According to DFT (r2SCAN), Sn$_3$Al$_2$La$_3$ (Cmcm) has a V$_{zz}$(Al) of 0.93 ×10²¹ V/m², an EFG asymmetry (Al) of 0.30, an abs(C$_Q$) for Al of 3.28 MHz and a max. NQR freq. (Al) of 0.967 MHz.
According to DFT (r2SCAN), AlHgSr (Imm2) has a ρλ product along the least favorable axis of 28.6 ×10⁻¹⁶ Ω m².
At the DFT (r2SCAN) level, CsZn4P3 (P4/mmm) shows a mean Bader charge on cesium atoms of 0.78 e, a mean Bader charge on zinc atoms of 0.65 e and a mean Bader charge on phosphorus atoms of -1.13 e.
At the DFT (r2SCAN) level, BaCuAl2 (Cmcm) shows an abs(C$_Q$) for Cu of 11.1 MHz, a max. NQR freq. (Cu) of 6.25 MHz, a V$_{zz}$(Al) of 1.78 ×10²¹ V/m², an EFG asymmetry (Al) of 0.38, an abs(C$_Q$) for Al of 6.30 MHz and a max. NQR freq. (Al) of 1.84 MHz.
According to DFT (r2SCAN), Y2Rh5SnSi2 (P4/mbm) has a number of 5p electrons per tin atom in filled states of 2.7, an occupied Sn 5p band centre relative to E$_F$ of -3.70 eV, a number of 3p electrons per silicon atom in filled states of 2.7 and an occupied Si 3p band centre relative to E$_F$ of -4.72 eV.
According to r2SCAN+U+rVV10, Co$_2$Fr$_3$Br$_8$ (R$\bar{3}$m) has a current spin polarization of 100 %.
At the DFT (r2SCAN) level, Zn$_{11}$PtCa (C2/m) shows a density of states at the Fermi level of 0.30 per eV per atom.
According to DFT (r2SCAN), BiZr$_4$SbP$_2$ (P$\bar{6}$m2) has a shear modulus G of 69.8 GPa, a Young's modulus of elasticity of 175 GPa, a ν of 0.25, a density of 7.26 g/cm^3, a K of 116 GPa and a universal anisotropy index A^U of 0.64.
According to r2SCAN shifted to the HSE06 gap, Mg$_2$ScO$_6$P (C2/c) has a photon energy at which the direct absorption coefficient reaches 1 μm⁻¹ of 6.64 eV, a theoretical absorption onset relative to the band gap of 0.14 eV, a photon energy at which the direct absorption coefficient reaches 10 μm⁻¹ of 6.82 eV, a direct optical absorption coefficient α at λ = 589 nm of 0.00 per μm and an ideal PCE at 0.5 μm absorber thickness (direct transitions only) of 0.0 %.
According to r2SCAN+U shifted to the HSE06 gap, Ta$_2$NiO$_6$ (P321) has a refractive index perpendicular to the c axis at 589 nm of 2.24 and a refractive index along the c axis at 589 nm of 2.34.
According to DFT (r2SCAN), Ru$_5$Zr$_4$Sc (P4/mmm) has a mean imaginary part of the interband dielectric function from 800 to 2500 nm of 24.
At the DFT (r2SCAN) level, Y$_6$Pb$_8$OF$_{32}$ (R$\bar{3}$) shows a V$_{zz}$(Y) of 5.91 ×10²¹ V/m², an EFG asymmetry (Y) of 0.03, a V$_{zz}$(O) of 1.07 ×10²¹ V/m², an EFG asymmetry (O) of 0.00, an abs(C$_Q$) for O of 0.662 MHz and a max. NQR freq. (O) of 0.199 MHz.
According to DFT (r2SCAN), Zn$_3$Rh$_2$Hf$_3$ (P$\bar{6}$2m) has an unscreened Drude plasma energy of 3.72 eV, an unscreened plasma energy (minimum over polarisation directions) of 3.16 eV, a lowest-energy plasmon of 15.00 eV, a quasi-static Q$_{LSPR}$ (−ε$_1$/ε$_2$) at 633 nm of 0.40, a solar absorptance of an opaque sample of 37 % and a daylight transmission at 10 nm thickness of 28 %.
According to r2SCAN+rVV10, SnTl$_2$S$_3$ (C2/m) has a pressure coefficient of the band gap dE_g/dP of -130 meV/GPa, a theoretical bandgap volume deformation potential α$_V$ of 3.37 eV and a K of 25.8 GPa.
At the r2SCAN + SOC level, Cd$_3$K$_2$O$_4$ (C2/c) shows a VB spin splitting of 0.00 meV, a spin-splitting parameter α of the valence band of 0.00 eV Å, a magnitude of the conduction-band spin splitting of 0.00 meV and a conduction-band spin-splitting constant α of 0.00 eV Å.
According to DFT (r2SCAN), InRh$_6$Mn$_5$ (Immm) has a number of 5p electrons per indium atom in filled states of 2.3 and an occupied In 5p band centre relative to E$_F$ of -3.63 eV.
At the DFT (r2SCAN) level, In$_3$Au$_4$ (I4/mmm) shows a ρλ product along the least favorable axis of 20.0 ×10⁻¹⁶ Ω m².
According to DFT (r2SCAN), Pt9Zn2Sb (P4/mmm) has a number of 5p electrons per antimony atom in filled states of 3.0 and an occupied Sb 5p band centre relative to E$_F$ of -5.78 eV.
According to DFT (r2SCAN), PtCr$_3$ (Pm$\bar{3}$n) has an imaginary part of the dielectric constant due to interband transitions at 0.5 eV of 88, an imaginary part of the dielectric constant due to interband transitions at 0.75 eV of 64, an imaginary part of the dielectric constant due to interband transitions at 1 eV of 40, an imaginary part of the dielectric constant due to interband transitions at 1.25 eV of 26, an imaginary part of the dielectric constant due to interband transitions at 1.5 eV of 28 and an imaginary part of the dielectric constant due to interband transitions at 2 eV of 22.
According to DFT (r2SCAN), NiCoMg$_{14}$ (Amm2) has a ρλ product along the least favorable axis of 17.7 ×10⁻¹⁶ Ω m² and a current spin polarization of 30 %.
According to DFT (r2SCAN), CaSiO$_3$ (C2/m) has a DOS effective mass m$_d$* of the conduction band of 0.49 m0, a 300 K effective density of conduction-band states N$_C$ of 8.7e+18 per cm³, an energy separation between the two lowest conduction bands of 0.91 eV, an effective mass of a hole (m*$_h$) of 4.0 m0, a valence-band density-of-states effective mass of 7.0 m0 and an effective density of states in the valence band at 300 K of 4.7e+20 per cm³.
At the DFT (r2SCAN) level, Mn$_4$NbTa$_3$ (Pmmm) shows a plasma energy ħω_p of 4.77 eV, a r.m.s. Fermi speed of 7.29 ×10⁵ m/s, a ρ$_0$ × λ of 15.9 ×10⁻¹⁶ Ω m², a minimum plasma energy ħω_p of 4.74 eV, a plasma frequency along the direction where it is highest of 4.80 eV and a ρλ along the most favorable axis of 15.8 ×10⁻¹⁶ Ω m².
At the r2SCAN+rVV10 shifted to the HSE06 gap level, C$_{18}$H$_{16}$FNO$_2$S$_2$ (P$\bar{1}$) shows a photon energy at which the direct absorption coefficient reaches 1 μm⁻¹ of 4.19 eV, a theoretical absorption onset relative to the band gap of 0.03 eV, a photon energy at which the direct absorption coefficient reaches 10 μm⁻¹ of 4.20 eV, a direct optical absorption coefficient α at λ = 589 nm of 0.00 per μm and an ideal PCE at 0.5 μm absorber thickness (direct transitions only) of 0.0 %.
According to DFT (r2SCAN), FeSc$_2$Y (P4/mmm) has an Y local moment of -0.10 μB, a Sc local moment of -0.36 μB and a Fe local moment of 2.26 μB.